We ran LDA on wurtzite-type GaN with calcium substituted on 8.33% and silicon on 8.33% of the cation sites ((0001) film, 0% biaxial strain, one Ga40Ca4Si4N48 SQS, single-domain) (remark: not checked against measurements) and found that its elastic constant C11 is 322 GPa, its elastic constant C12 is 130 GPa, its elastic constant C13 is 108 GPa, its elastic constant C33 is 346 GPa and its elastic constant C44 is 83 GPa.

When polar orthorhombic (Pca21) ZrO2 with Sr on 3.12% of the cation sites and Nb on 6.25% of the cation sites (fully relaxed, one Zr29Nb2SrO64 special quasirandom structure (SQS), single-domain, x_1 along the long axis and x_3 along P, with P referenced to fluorite) is calculated with r²SCAN (remark: not checked against measurements), the elastic constant C11 is 323 GPa, the elastic constant C22 is 368 GPa, the elastic constant C33 is 360 GPa, the elastic constant C23 is 121 GPa, the elastic constant C13 is 93 GPa and the elastic constant C12 is 123 GPa.

We ran r²SCAN on polar orthorhombic Hf0.25Zr0.75O2 (space group 29) with a cation-site Ti fraction of 3.12% (fully relaxed, one Zr24Hf7TiO64 special quasirandom structure (SQS), single-domain, x_1 along the long axis and x_3 along P, with P referenced to fluorite) (remark: not checked against measurements) and found that its elastic constant C11 is 325 GPa, its elastic constant C22 is 383 GPa, its elastic constant C33 is 379 GPa, its elastic constant C23 is 119 GPa, its elastic constant C13 is 87 GPa and its elastic constant C12 is 119 GPa.

When polar orthorhombic (Pca21) Hf0.5Zr0.5O2 with Mg on 6.25% of the cation sites and Nb on 12.5% of the cation sites (stress-free, one quasi-random Hf13Zr13Nb4Mg2O64 cell, single domain, axis 1 the long one and 3 along the polarization as counted from fluorite) is calculated with r²SCAN (remark: not checked against measurements), the elastic constant C11 is 311 GPa, the elastic constant C22 is 377 GPa, the elastic constant C33 is 376 GPa, the elastic constant C23 is 120 GPa, the elastic constant C13 is 82 GPa and the elastic constant C12 is 116 GPa.

We ran r2SCAN+rVV10 on polar orthorhombic ZrO2 (space group 29) with cation-site Ca at 6.25% and compensating O vacancies on 3.12% of the O sublattice ((001) layer strained biaxially by 0%, random alloy modelled by a single Zr30Ca2O62 SQS, no domain walls, long axis as 1 and polarization direction as 3, fluorite taken as the nonpolar reference) (remark: not checked against measurements; the polar phase is strongly distorted) and found that its elastic constant C11 is 333 GPa, its elastic constant C22 is 409 GPa, its elastic constant C33 is 404 GPa, its elastic constant C23 is 136 GPa, its elastic constant C13 is 112 GPa and its elastic constant C12 is 133 GPa.

When Ce-doped wurtzite ZnO with Ce on 2.08% of cation sites and charge-compensating vacancies on 2.08% of cation sites (zero pressure, one Zn46CeO48 SQS, single-domain state) is calculated with PBEsol (remark: not checked against measurements), the elastic constant C11 is 183 GPa, the elastic constant C12 is 110 GPa, the elastic constant C13 is 99 GPa, the elastic constant C33 is 207 GPa and the elastic constant C44 is 33 GPa.